Computed values

| Formula | Case | Theory | Remark | Result |
|---|---|---|---|---|
| Sr5Ti4O13 in the Ruddlesden-Popper structure with 1 substitutional Sn on the Ti sublattice per 2-formula-unit cell | stress-free, space group C2, the ideal Ruddlesden-Popper cell's axes a ≤ b, single domain at 0 K and fixed strain | DFT (LDA) | the same calculation in r2SCAN+rVV10 missed its lab check; functionals disagree on whether it's polar; its symmetry isn't settled | average static dielectric constant 127; static k-value in the a direction 167; ε_b(0) 171; static dielectric constant along c 42.8 |
| amorphous In-Zn oxide (In:Zn = 1:2) | O atom (bonded to 2 In and 1 Zn; to 2 In and 2 Zn without the defect; 3.26 Å from the defect) at an O vacancy holding one H (charge -1; as H on metal; the missing O was bonded to 3 In and 2 Zn; nearest metals In at 1.8 Å, Zn at 2.1 Å, In at 2.3 Å, In at 2.8 Å and Zn at 2.9 Å) | LAK on r²SCAN geometries | such values missed their lab check; a learned potential made the glass; it may ionize in a larger cell; metals trap two of the electrons, and in HSE06 such forms are almost never as stable as charge +1 | C_Q(¹⁷O) 5.05 MHz |
| the third transition state in the aqueous cleavage of the Ta-O bond of TaO(OH)2-OTaO(OH)2 (a cluster model of Ta2O5) by F⁻ | 4 further explicit waters, etchant at 1 mol/L, a path on which the metal first binds the new group; at this point: Ta-O breaks | B3LYP-D4/C-PCM | - | length of the Ta–O bond to the leaving group 3.193 Å; magnitude of the imaginary wavenumber 75 cm⁻¹ |
| amorphous multicomponent oxide with In, Ga and Zn cations in a mole ratio of 2:3:1 | O atom (bonded to 1 In, 1 Ga and 2 Zn at 1.84 to 2.37 Å), melt-quench model no. 6, without defects | HSE06 on r²SCAN geometries | such values missed their lab check; a learned potential made the glass | C_Q(¹⁷O) -3.05 MHz |